Calculated properties

GGA-PBEsol predicts that the band of the Si-H stretch of SiH2 bonded to C and Si (2 modes per cell) at the reacting site after the step SiH3CH3(g) → SiH2CH3* + H* (at two bonded surface atoms (bare Si and bare Si)) on otherwise H-terminated Si(110) (computational cell 1.3 nm² in area) (remark: not checked against measurements; the product may have lower forms) has a surface-normal component of the infrared intensity per cell of 2.8 km/mol.